Simulation summary

- amorphous InGaZnO₄ with 6.9 OH groups/nm², C atom (bonded to 3 H and N; one of 6 alike) of intact adsorbed HfCp(NMe2)3, adsorbate coverage of 0.86 per nm²: HSE06 ΔSCF on r2SCAN+rVV10 geometries (remark: its lab check passed, but had no case like this; one small patch, and a learned potential made the glass; the surface is metastable, as it has a lower form) core-level C 1s binding energy (from the vacuum level of the adsorbate-free surface, calibrated to one measured line) 290.43 eV
- Si(111) with a full layer of H, one on each top Si atom, etch step (*Si)SiF3 + H2O(g) → *SiH + SiF3(OH)(g) (H2O breaking the last Si-Si back bond), 1.15 nm^2 surface supercell: ωB97M-V//r2SCAN+rVV10 with a CCSD(T) cluster correction (remark: not checked against measurements) adsorption energy before reaction (negative if bound) -0.19 eV, reaction energy (from the separated reactants to the separated products) -0.93 eV, reaction energy (from the separated reactants to the adsorbed products, before desorption) -1.13 eV, desorption energy of the gaseous product 0.20 eV
- alpha-quartz SiO2 (space group P3221), interstitial Si, net spin 1 μB at charge +3 and 0 μB at charge +2: r2SCAN meta-GGA (remark: one charge is never the lowest (negative U); an unsure charge correction) mass-weighted displacement ΔQ between the charge states (+3/+2) 3.64 amu^½ Å, largest displacement of an atom between the charge states (+3/+2) 0.29 Å
- reaction dmbd* + O* → CH3C(CH)C(CH2)CH3* + OH* on Ru(10-11), dmbd: 2,3-dimethylbutadiene: RPBE//rev-vdW-DF2 (remark: not checked against measurements) reaction energy (each species adsorbed separately) 0.36 eV
- fluorinated m-HfO₂(1̄11) slab with 18.3 F atoms per nm² of surface, surface Hf atom (bonded to 3 O and 4 F, and to S of the adsorbate; 2.1 Å below the adsorbate-free surface's top heavy atom) beside intact adsorbed EtSH, adsorbate coverage of 0.76 per nm²: r2SCAN+rVV10 (remark: the surface is metastable, as it has a lower form; a bond of the surface opens) shortest bond length Hf-O 1.95 Å, longest bond length Hf-O 2.28 Å, shortest bond length Hf-F 2.05 Å, longest bond length Hf-F 2.37 Å, bond length Hf-S (to the adsorbate) 2.91 Å
- Si substituting for one Mo atom at a depth of 2.5 Å in Mo(111): r2SCAN+rVV10 on rescaled rev-vdW-DF2 geometries (remark: the same calculation in rev-vdW-DF2 missed its lab check on pure metals; run without spin, though it may be magnetic) substitution energy (Si taken from solid Si, Mo returned to solid Mo) -0.07 eV, segregation energy (from the like site 5.2 Å deep, negative if this site is favored) 0.03 eV
- the reaction CH3C(CH)O* → CH3C(C)O* + H* on Co(0001): RPBE//rev-vdW-DF2 (remark: not checked against measurements) reaction energy (each species adsorbed separately) 0.12 eV